Simulation summary

Li+In co-substituted rocksalt ZnO (cation-site fractions: 25% Li, 25% In), zero pressure, one Zn24Li12In12O48 SQS
functional: HSE06 on r2SCAN+rVV10 geometries
remark: this method missed its lab check
calculated band gap (counting any defect levels): 2.97 eV

GaF3(01-12) slab with one more GaF3 unit, ligand transfer F* + SiCl4 → Cl* + SiFCl3, which hands Cl to the added Ga atom (originally bonded to 6 F), simulation cell with a 2.01 nm² cross-section parallel to the surface
functional: ωB97M-V//r2SCAN+rVV10
remark: not checked against measurements
adsorption energy before reaction (negative if bound): -0.67 eV
reaction energy (from the separated reactants to the adsorbed products, before desorption): -0.30 eV
reaction energy (from the separated reactants to the separated products, in the surface's lowest form found): -0.88 eV

reaction Ru(PhEt)(chd)* → Ru(PhEt)* + chd* on Ru(10-15) precovered with 5.9 CO per nm², 1.69 nm² cell, PhEt: ethylbenzene, chd: 1,3-cyclohexadiene
functional: optB88-vdW//rev-vdW-DF2
remark: the same calculation in rev-vdW-DF2 missed its lab check on clean surfaces' barriers; the barrier may be far too high, as the path may not begin at the reactant's lowest pose; the barrier may be far too high, as the top wasn't joined to the reactant; no saddle, as the path falls straight to the products
energy of the proposed path's top relative to the gas-phase reactant: -3.69 eV

clean 2×1-reconstructed Si(001) surface, band of the bend of SiH bonded to three Si (2 modes per cell) at the reacting site after the step SiH4(g) → SiH3* + H* (at neighbouring atoms of two dimers in one row (bare Si and bare Ge)), cell covering 2.4 square nanometres
functional: DFT-PBEsol
remark: not checked against measurements; the product may have lower forms
infrared intensity (per cell, field normal to the surface): 0.0 km/mol

H3PO4-assisted hydrolysis of the Si–O bond in the SiO2 cluster model Si(OH)3-OSiH3 in aqueous solution, 3 additional explicit water molecules, 1 M etchant, associative mechanism
functional: PBE0-D3(BJ)/SMD//B3LYP-D4
remark: this method missed its lab check
Gibbs energy of the third intermediate relative to the separated reactants (adduct, 25 °C): 67.3 kJ/mol

wurtzite BeO in P63mc, B on Be's site next to F on O's site, charge +1, Cs symmetry, atom: the defect's B, with 3 O as neighbours
functional: PBEsol at r2SCAN's lattice
single-atom (Einstein) wavenumber (stiffest axis, with all other atoms held): 792 cm-1

TaCl5 on the fully Si–H terminated 4H-SiC(0001) surface, intact molecule, surface coverage 1.02 nm^-2
functional: RPBE-D3//r2SCAN+rVV10
remark: not checked against measurements
adsorption energy (negative if bound): -0.39 eV

V at the Σ3 (111)[1-10] symmetric tilt grain boundary in bcc Mo, one solute atom per 0.69 nm²
functional: DFT-PBEsol
remark: the same calculation in r2SCAN missed its lab check
segregation energy from a substitutional site in bulk Mo (negative if bound) (most stable site): 0.00 eV

aqueous conversion of [ReO3(H2PO4)(H2O)2] (distorted octahedral, singlet, ligand bound by 1 phosphoryl O, protonated at phosphoryl O ×2) to [ReO3(H2PO4)(H2O)] (trigonal bipyramidal, singlet, ligand bound by 1 phosphoryl O, protonated at phosphoryl O ×2), balanced by liquid water; ligand, in any protonation state: phosphate
functional: LC-ωPBE-D3(BJ)/SMD//B3LYP-D4 with no outer waters
remark: not checked against measurements
standard Gibbs energy change at 25 °C: 7.9 kJ/mol

amorphous In-Ga oxide (In:Ga = 3:1), O atom (bonded to 4 In; 2.94 Å from the defect) (the lower in shift of 2 such) at an O vacancy holding two H (charge 0; as two H on metals; the missing O was bonded to 4 In; nearest metals In at 2.2 Å, In at 2.2 Å, In at 2.2 Å, In at 2.4 Å and In at 3.7 Å)
functional: DFT (r2SCAN)
remark: not checked against measurements; a learned potential made the glass; with the core hole its sign may differ
initial-state O 1s binding-energy shift (relative to its element's mean in the defect-free film): -0.18 eV
initial-state O 1s binding-energy shift (relative to the same atom without the defect): 0.08 eV

N vacancy in the vicinity of the a-Si3N4/a-Al2O3 interface, depth 1.8 Å from interface 2 into amorphous Si3N4, site bonded to 3 Si, E_F at VBM(a-Si3N4), relative to gas-phase N2 molecules
functional: HISS
remark: one site in one model; not checked against measurements
formation energy (charge +3): -1.89 eV
formation energy (charge +2): -0.05 eV
formation energy (charge +1): 0.94 eV
formation energy (charge 0): 4.26 eV
formation energy (charge -1): 7.73 eV

purple gold in #225, vacancy-mediated migration of molybdenum, occupying the Al lattice site, associated with a missing Al atom
functional: optB86b-vdW on r2SCAN geometries
remark: not checked against measurements; a moment differs between the k-meshes; activation energies built on it missed their lab check
migration barrier (in all three dimensions): 2.35 eV

SiH3Cl adsorbed on the CH3-precovered Si-terminated TaSi2(10-12) surface (7.9 CH3/nm²), 1.53 nm² of surface per periodic cell
functional: rev-vdW-DF2
remark: this method missed its lab check on clean surfaces; the surface itself rearranges; an adsorbed state may be short-lived; it may split as it lands; the layer has a lower arrangement that the search missed
adsorption energy (negative if bound): -0.39 eV
change in adsorption energy from the clean surface (positive if weaker): 0.57 eV

amorphous InGaO_x (In/Ga = 1/2), Ga atom (bonded to 4 O; 3.54 Å from the defect) at an O vacancy with one H 4.3 Å away (charge +1; as H on metal; the missing O was bonded to 1 In and 2 Ga; the metals nearest to the vacant site are Ga at 1.9 Å, In at 2.0 Å, Ga at 2.3 Å, In at 2.9 Å and Ga at 3.5 Å)
functional: DFT (r2SCAN)
remark: such values missed their lab check; a learned potential made the glass
quadrupole coupling C_Q of ⁷¹Ga: 12.6 MHz
field-gradient asymmetry η: 0.82

baddeleyite-type hafnia, Ca_Hf–N_O complex, charge -2, spin 1/2, on the O site with 4 Hf at a mean 2.20 Å, about C1 symmetry, nucleus: N with 3 Hf at 2.14 to 2.19 Å and 1 Ca at 2.48 Å, part of the defect and with the most spin
functional: hybrid DFT (HSE06)
net p spin on the atom (in its PAW sphere): 0.525 electrons

α-cristobalite SiO2(101) with 4.9 single silanols per nm², reaction O-Si(SiCl3)Cl2* + H2 → O-SiH(SiCl3)Cl* + HCl (co-reactant's ligand exchange; following O-H* + Si2Cl6 → O-Si(SiCl3)Cl2* + HCl; the grafted Si is bonded to one O of the surface; SiCl3 = trichlorosilyl), 1.63 nm² cell
functional: transition-state theory on HSE06-D3(BJ)//r2SCAN+rVV10 with a CCSD(T) cluster correction
remark: r2SCAN+rVV10 missed its lab check on barriers
log10 of the rate of crossing the barrier in s⁻¹ (from the gas at 1 Torr, per free site, 100 °C): -26.1
log10 of the rate of crossing the barrier in s⁻¹ (from the gas at 1 Torr, per free site, 200 °C): -19.8
log10 of the rate of crossing the barrier in s⁻¹ (from the gas at 1 Torr, per free site, 300 °C): -15.6
log10 of the rate of crossing the barrier in s⁻¹ (from the gas at 1 Torr, per free site, 400 °C): -12.7

V_O near the SiO2/Si(001) interface, model 3, 5.7 Å into the amorphous SiO2 from interface 1, total charge 0, reaction: Si-Si + a free H atom → Si• + H-Si, or a bridge of H
functional: HSE06 + transition-state theory with a kT/h prefactor
remark: one path at one site in one model; not checked against measurements
log10 of the zero-point-corrected reverse rate per second (at 125 °C): -8.1
log10 of the zero-point-corrected reverse rate per second (at 400 °C): 0.7

gaseous GeMe2F, name: fluorodimethylgermanium
functional: G0W0@ωB97X-D3(BJ)//ωB97X-D3(BJ)
remark: not checked against measurements
binding energy of occupied level 1 (counted from the highest, with levels of like energy grouped): 8.4 eV
binding energy of occupied level 2 (counted from the highest, with levels of like energy grouped): 10.9 eV
binding energy of occupied level 3 (counted from the highest, with levels of like energy grouped): 11.3 eV
binding energy of occupied level 4 (counted from the highest, with levels of like energy grouped): 13.3 eV
binding energy of occupied level 5 (counted from the highest, with levels of like energy grouped): 13.8 eV
binding energy of occupied level 6 (counted from the highest, with levels of like energy grouped): 13.9 eV

amorphous InZnO_x (In/Zn = 1/3), O atom (bonded to 4 Zn at 1.95 to 2.09 Å), pristine structure from quench run 7
functional: LAK on r2SCAN geometries
remark: such values missed their lab check; a learned potential made the glass
quadrupole coupling C_Q of ¹⁷O: 1.80 MHz

P diffusion along the Σ3(112)[1-10] symmetric tilt GB in fcc Rh
functional: DFT-PBEsol
remark: the same calculation in r2SCAN missed its lab check
energy of the substitutional P above the most stable state of P there: 0.52 eV
energy of the pair of substitutional P and a vacancy on Rh sites above the most stable state of P there: 1.66 eV
energy of the P interstitial or interstitialcy above the most stable state of P there: 0.00 eV

V_C near the interface of SiO2 on the 4H polytype of SiC, (11-20) face, 4H-SiC side of interface 1, depth 2.3 Å, site with 4 Si neighbors
functional: hybrid DFT (HSE06)
remark: one site in one model; involves a charge that breaks a bond of the interface's own; this method missed its lab check
transition level above valence band of 4H-SiC (-1/-2): 3.09 eV
transition level below conduction band of 4H-SiC (-1/-2): 0.04 eV
transition level above valence band of amorphous SiO2 (-1/-2): 5.49 eV
transition level below conduction band of amorphous SiO2 (-1/-2): 1.98 eV

aqueous cleavage of the Si-O bond of Si-OH at a corner of the cage Si4O6, whose other corners bear H (a cluster model of SiO2) by OH⁻, 3 additional explicit water molecules, 1 M etchant, associative mechanism
functional: ωB97M-V/SMD//B3LYP-D4
remark: this method missed its lab check
Gibbs energy of the reactant complex relative to the separated reactants (25 °C): -35.5 kJ/mol
Gibbs energy of the first transition state relative to the separated reactants (Si-O forms and 2 H transfers, 25 °C): 28.6 kJ/mol
Gibbs energy of the first intermediate relative to the separated reactants (adduct, 25 °C): -28.4 kJ/mol
Gibbs energy of the second transition state relative to the separated reactants (Si-O forms and 2 H transfers, 25 °C): 23.7 kJ/mol
Gibbs energy of the second intermediate relative to the separated reactants (adduct, 25 °C): -11.6 kJ/mol
Gibbs energy of the third transition state relative to the separated reactants (Si-O breaks, 25 °C): -10.1 kJ/mol

the first intermediate in the aqueous cleavage of the Si-N bond of SiF3-N(SiH3)2 (a cluster model of silicon nitride) by water, no further explicit waters, etchant at 1 mol/L, associative path; at this point: adduct
functional: B3LYP-D4/C-PCM
Si-N distance (bond to the leaving group): 1.701 Å
Si-O distance (new bond): 2.121 Å
angle between the new bond and the bond to the leaving group: 86 degrees

thermal ALD of Ni on Ni(111) from Ni(CO)4, then CH3OH, doses: 10 Pa for 2 s then 100 Pa for 10 s, with 5 s purges
functional: a mean-field microkinetic model on r2SCAN+rVV10//rev-vdW-DF2 (worse than guessing on published processes)
remark: this model missed its lab check; the model has no sink for the precursor's carbon, so any that stays limits growth; unlimited, CVD-like growth from an endless supply of gas, with solid C favoured
net Ni growth per cycle (100 °C): 1.2 atoms/nm²
net Ni growth per cycle (200 °C): 860 atoms/nm²
net Ni growth per cycle (400 °C): 160000 atoms/nm²